RbCs2As (space group Fm-3m) by r2SCAN meta-GGA → lowest zone-center optical phonon frequency (negative if imaginary) 45.88 cm^-1
MoPd₄ (space group R3̄m) by GGA-PBEsol → lowest zone-center optical phonon frequency (negative if imaginary) 58.10 cm^-1
manganese metasilicate (space group R3̄) by GGA-PBEsol → lowest zone-center optical phonon frequency (negative if imaginary) 169.6 cm^-1
Cd₃Hg₂SeTe₄ (space group R3m), -2.4% biaxial strain in (101̄0), no Poisson relaxation by Stillinger-Weber (force field) → lowest zone-center optical phonon frequency (negative if imaginary) 26.01 cm^-1
Hg₃ZnSe₃Te (space group Pm) by GGA-PBEsol → lowest zone-center optical phonon frequency (negative if imaginary) 19.54 cm^-1
Al₃N₂As (space group P3m1), keeping the Ga₃N₂As lattice by r2SCAN meta-GGA → lowest zone-center optical phonon frequency (negative if imaginary) 59.74 cm^-1
YHfNi (space group P4/nmm) by GGA-PBEsol → lowest zone-center optical phonon frequency (negative if imaginary) 79.99 cm^-1
Ga2Al2NSb3 (space group R3m) by PET-OMat-S (machine-learned potential) → lowest zone-center optical phonon frequency (negative if imaginary) -65.61 cm^-1